- CH₃CH(CH₃)O adlayer on the Si-terminated TiSi(210) surface (b < c < a), lateral cell area: 0.97 nm²: RPBE//rev-vdW-DF2 (remark: not checked against measurements; the surface itself rearranges) mean formation energy per adsorbate (6.2 per nm², against CH4(g), H2O(g) and H2(g)) 3.23 eV